{"formula": "AgAu2In6Ni3", "sg": "R-3", "xc": "HSE12", "calculated bandgap [eV]": 0.0}
{"formula": "S2Se3Sr6Te", "sg": "C2/m", "case": "on the lattice of Ba6Se3TeS2", "xc": "mBJ", "calculated bandgap [eV]": 3.3}
{"formula": "GeSiTa2Zr2", "sg": "Imma", "xc": "OFR2", "calculated bandgap [eV]": 0.0}
{"formula": "CdHg2Se5Zn2", "sg": "I-4m2", "case": "-2% biaxial strain in the (001) plane", "xc": "vdW-DF2", "calculated bandgap [eV]": 0.0}